Calculated properties

gadolinium tungsten oxide Gd₂WO₆ [No. 19], neutral tungsten vacancy; r2SCAN meta-GGA; change in total cell magnetization due to one vacancy: 2 Bohr magnetons
scandium zinc nitride Sc₃ZnN [No. 167], neutral nitrogen vacancy; r2SCAN meta-GGA; change in total cell magnetization due to one vacancy: 0.00 Bohr magnetons
intermetallic Cr₈Rh [No. 139], neutral chromium vacancy; r2SCAN meta-GGA; change in total cell magnetization due to one vacancy: 3.87 Bohr magnetons
magnesium indium selenide Mg₂In₂Se₅ [No. 164], neutral selenium vacancy; HSE06+D3; change in total cell magnetization due to one vacancy: 0.00 Bohr magnetons
strontium platinum indium germanide SrPt₂InGe [No. 129], neutral indium vacancy; r2SCAN meta-GGA; change in total cell magnetization due to one vacancy: 0.00 Bohr magnetons
zinc aluminum oxide ZnAl₁₀O₁₆ [No. 8], neutral oxygen vacancy; r2SCAN meta-GGA; change in total cell magnetization due to one vacancy: 0.00 Bohr magnetons
Cd₂ScSbO₆ [No. 14], neutral oxygen vacancy; r2SCAN meta-GGA; change in total cell magnetization due to one vacancy: 0.00 Bohr magnetons
Pt3Bi2S2 [I213], neutral S vacancy; r2SCAN meta-GGA; change in total cell magnetization due to one vacancy: 0.00 Bohr magnetons
ordered Mg₀.₅Zn₀.₅S [No. 115], neutral magnesium vacancy; r2SCAN meta-GGA; change in total cell magnetization due to one vacancy: 0.00 Bohr magnetons
MgFe(CO₃)₂ [No. 148], neutral iron vacancy; r²SCAN+U; change in total cell magnetization due to one vacancy: 4 Bohr magnetons
magnesium nickel iridium oxide Mg₂NiIrO₆ [No. 146], neutral oxygen vacancy; r²SCAN+U; change in total cell magnetization due to one vacancy: -2 Bohr magnetons
sodium vanadium oxide NaV₂O₄ [No. 15], neutral vanadium vacancy; r²SCAN+U; change in total cell magnetization due to one vacancy: -5 Bohr magnetons
intermetallic WTc₂Ru₅ [No. 38], neutral tungsten vacancy; r2SCAN meta-GGA; change in total cell magnetization due to one vacancy: 0.00 Bohr magnetons
lithium manganese fluoride Li₂Mn₃F₈ [No. 2], neutral manganese vacancy; r²SCAN+U; change in total cell magnetization due to one vacancy: -3 Bohr magnetons
intermetallic Fe₃Pd₄Cu [No. 123], neutral iron vacancy; r2SCAN meta-GGA; change in total cell magnetization due to one vacancy: -3.2 Bohr magnetons
SrHfGeO₅ [No. 15], neutral oxygen vacancy; r2SCAN meta-GGA; change in total cell magnetization due to one vacancy: 0.00 Bohr magnetons